First-principles data

[PBEsol] orthorhombic ScPb₂TaO₆ (Amm2), In_Pb, substituted fraction x = 1/8: calculated widest gap in the density of states around EF = 1.076 eV, calculated gap between the highest occupied and lowest unoccupied levels = 0.247 eV
[PBE] rhombohedral Rh₂O₃ (0001) surface (R3̄c), 4.6 Å thick film: ionization potential (IP) = 4.8 eV
[LDA] monoclinic Mg₃Cd₅S₈ (Pm): mass density = 3.982 g cm⁻³, avg. NN distance rNN = 2.452 angstrom, cell length a = 7.002 angstrom, cell parameter along the b axis = 4.050 angstrom, c lattice constant = 13.11 angstrom, β (conventional cell) = 90.01 deg
[r2SCAN] trigonal Rb₂PdC₂ (112̄0) surface (P3̄m1), 5.3 Å thick film: E_surf = 0.3 J/m²